Simulation summary

crystal, symmetry, system, theory, "distance from the Sb atom to its nearest neighbour, Ge (charge +1) [Å]", displacement of the Sb atom from the lattice site (charge +1) [Å], "distance from the Sb atom to its nearest neighbour, Ge (charge 0) [Å]", displacement of the Sb atom from the lattice site (charge 0) [Å], "distance from the Sb atom to its nearest neighbour, Ge (charge -1) [Å]", displacement of the Sb atom from the lattice site (charge -1) [Å]
Ge4SeS3, P-1, "Sb_S center, chemically ordered alloy, 2i site, 3 Ge neighbors, mean bond length 2.44 Å", DD-RSH-CAM, 2.70, 0.44, 2.70, 0.12, 2.69, 0.21